compound  symmetry  method  remark  result
monoclinic Be₂Zn₄S₂TeSe₃  C2  PBEsol  -  harmonic mean of the directional hole effective masses 0.312 m0; polycrystalline shear modulus in the Voigt-Reuss-Hill approximation 34.18 GPa; E_Hill 88.24 GPa; isotropic Poisson ratio (VRH) 0.291; longitudinal acoustic velocity (polycrystalline average) 4.890 km s⁻¹
hexagonal La₂YScO₆  P-6m2  LDA  -  harmonic mean of the directional hole effective masses 1.548 m0; polycrystalline shear modulus in the Voigt-Reuss-Hill approximation 39.86 GPa; E_Hill 107.6 GPa; elastic stiffness constant C11 153.8 GPa; elastic stiffness constant C12 103.3 GPa; elastic stiffness constant C13 58.46 GPa
tetragonal Cs₂AsCl₅  I4mm  r²SCAN  -  harmonic mean of the directional hole effective masses 2.619 m0
rhombohedral MgZn₂WO₆  R3  AM05  -  harmonic mean of the directional hole effective masses 1.873 m0
tetragonal Sr₂ZnO₂ClBr  I4mm  PBEsol  -  harmonic mean of the directional hole effective masses 0.715 m0; polycrystalline shear modulus in the Voigt-Reuss-Hill approximation 30.78 GPa; E_Hill 76.83 GPa; elastic stiffness constant C11 125.4 GPa; elastic stiffness constant C12 78.00 GPa
orthorhombic Sr₂CuPdCl₈  Fmmm  HSEsol  not the ground state; doubtful  harmonic mean of the directional hole effective masses 0.850 m0
rhombohedral Ag₂SiTeO₆  R3  r2SCAN+rVV10  -  harmonic mean of the directional hole effective masses 1.636 m0
monoclinic Cd₂ICl₃  Cm  r²SCAN  -  harmonic mean of the directional hole effective masses 0.708 m0
NaAg2BiBr3Cl3  P1  TM  doubtful  harmonic mean of the directional hole effective masses 1.801 m0
orthorhombic CsRbLi₄Sb₂  Pmm2  PBEsol  doubtful  harmonic mean of the directional hole effective masses 0.343 m0
monoclinic BiSb₃O₆  Pc  r2SCAN+D3(BJ)  -  harmonic mean of the directional hole effective masses 1.013 m0
orthorhombic SnGe₂SiO₈  Cmmm  AM05  -  harmonic mean of the directional hole effective masses 1.375 m0
triclinic PtTeCl₂  P-1  GAM  -  harmonic mean of the directional hole effective masses 1.272 m0
hexagonal LiBeAs  P6₃mc  PBEsol  -  harmonic mean of the directional hole effective masses 0.227 m0; polycrystalline shear modulus in the Voigt-Reuss-Hill approximation 62.33 GPa; E_Hill 146.0 GPa; elastic stiffness constant C11 163.9 GPa; elastic stiffness constant C12 45.48 GPa
tetragonal In₂SrF₄  I4/mmm  rVV10  -  harmonic mean of the directional hole effective masses 1.151 m0; polycrystalline shear modulus in the Voigt-Reuss-Hill approximation 17.87 GPa; E_Hill 44.63 GPa; elastic stiffness constant C11 59.76 GPa; elastic stiffness constant C12 32.27 GPa
trigonal La₃LuS₆  P3m1  r2SCAN+SOC  -  harmonic mean of the directional hole effective masses 0.549 m0